Computed values

Crystal, Case, Theory, Remark, E_a relative to separately adsorbed reactants [eV]
elementary step AlH(CH3)2Cl* + RuCl(CO)3* → Ru(CH3)Cl(CO)3* + AlH(CH3)Cl* on Al-terminated RuAl(100), -, optB88-vdW//rev-vdW-DF2, the same calculation in rev-vdW-DF2 missed its lab check, 1.70
formation of Ni(TMEDA)Cl* and Al(C2H5)3Cl* from Ni(TMEDA)Cl2* and Al(C2H5)3* over Al/Ni-terminated NiAl(110), tmeda: tetramethylethylenediamine, optB88-vdW//rev-vdW-DF2, "the same calculation in rev-vdW-DF2 missed its lab check; only an estimate, as no saddle converged; further bonds break past the saddle", 0.38